DFT results

Within WC, cubic Lu3TlC [Pm-3m, #221] is found to have an average DOS within approximately ±0.2 eV of the Fermi level of 0.119 states/eV per atom.
Within HSE06 hybrid DFT, Zr3B2 [P4/mbm] is found to have an average DOS within approximately ±0.2 eV of the Fermi level of 0.798 states/eV per atom, a Voigt–Reuss–Hill shear modulus of 81.38 GPa, an E_Hill of 207.6 GPa, a second-order elastic constant C11 of 264.0 GPa, a second-order elastic constant C12 of 103.3 GPa and a second-order elastic constant C13 of 107.1 GPa.
orthorhombic Co5Ge3 [Cmmm, #65] was studied in v2-sregTM, where its average DOS within approximately ±0.2 eV of the Fermi level equals 0.471 states/eV per atom, its spin polarization near E_F equals 9.04 % and its largest local magnetic moment (spin contribution) equals 0.738 Bohr magnetons.
monoclinic Hf2SnSe4Te2 [C2/m, #12] was studied in r²SCAN+rVV10, where its average DOS within approximately ±0.2 eV of the Fermi level equals 0.195 states/eV per atom.